According to ωB97M-V//r2SCAN+rVV10, the reaction [C2H2N3]* + HfCl4 → Cl* + [C2H2N3]HfCl3 at a full inhibitor layer of 1,2,4-triazole (bound by triazole + OH* → C2H2N3* + H2O; 3.4 per nm²) on a-SiO2 (4.1 OH/nm²) (1.45 nm² supercell) (remark: not checked against measurements; an unconfirmed saddle; one patch of a glass that a learned potential made; the slab has a lower form) has a transition-state energy referenced to the reactants at infinite separation of 0.18 eV and an activation barrier from the adsorbed state of 1.92 eV.

According to rev-vdW-DF2//r2SCAN+rVV10, the reaction Hf(NMe2)4 → Hf(NMe2)3* + NMe2* (Hf(NMe2)4 = tetrakis(dimethylamido)hafnium) at a full inhibitor layer of 3-hexyne (bound by hexyne → C6H9* + ½ H2; 3.4 per nm²), less one molecule per cell, on W(110) (clean surface) (1.48 nm² supercell) (remark: not checked against measurements) has a transition-state energy referenced to the reactants at infinite separation of 0.68 eV, an activation barrier from the adsorbed state of 1.41 eV, a change in transition-state energy due to the inhibitor (inhibited − uninhibited, most favorable site on each) of 3.68 eV and a ΔEr for forming the adsorbed products from the non-interacting reactants of 0.03 eV.

At the optB88-vdW//r2SCAN+rVV10 level, the reaction Ru(tmm)(CO)3 → Ru(tmm)(CO)2* + CO (Ru(tmm)(CO)3 = tricarbonyl(trimethylenemethane)ruthenium) at a full inhibitor layer of CF3COOH (bound by CF3COOH + NH2* → C2O2F3* + NH3; 3.4 per nm²) on amorphous Si3N4 with 4.3 NH2 and 4.3 NH per nm² (1.16 nm² cell) (remark: not checked against measurements; its edge-sharing tetrahedra may be unusually reactive; one patch of a glass that a learned potential made; the slab has a lower form) shows a transition-state energy referenced to the reactants at infinite separation of 1.46 eV, an activation barrier from the adsorbed state of 2.20 eV, a change in transition-state energy due to the inhibitor (inhibited − uninhibited, most favorable site on each) of 0.75 eV, a ΔEr for forming the adsorbed products from the non-interacting reactants of 1.26 eV and an overall energy change of reaction from isolated reactants to isolated products of 1.45 eV.

At the rev-vdW-DF2//r2SCAN+rVV10 level, the reaction [C6H17N2Si]* + CoCp(CO)2 → [C6H17N2Si]Co(C5H5)(CO)* + CO (CoCp(CO)2 = dicarbonyl(cyclopentadienyl)cobalt) at a full inhibitor layer of bis(dimethylamino)dimethylsilane (bound by SiMe2(NMe2)2 → SiC6H17N2* + ½ H2; 1.9 per nm²) on bare Ru(0001) (1.57 nm² cell) (remark: not checked against measurements; its electronic state is in doubt) shows a transition-state energy referenced to the reactants at infinite separation of 1.48 eV and an activation barrier from the adsorbed state of 1.93 eV.

At the HSE06-D3(BJ)//r2SCAN+rVV10 level, the reaction [C5H7O2]* + MoCp2H2 → H* + [C5H7O2]MoH(C5H5)2 (MoCp2H2 = bis(cyclopentadienyl)dihydridomolybdenum) at a full inhibitor layer of acetylacetone (enol) (bound by Hacac + OH* → C5H7O2* + H2O; 3.6 per nm²) on a-Al2O3 (7.2 OH/nm²) (1.11 nm² supercell) (remark: not checked against measurements; from a constrained structure, not a true saddle; one patch of a glass that a learned potential made; the slab has a lower form) shows a transition-state energy referenced to the reactants at infinite separation of 8.35 eV and an activation barrier from the adsorbed state of 9.01 eV.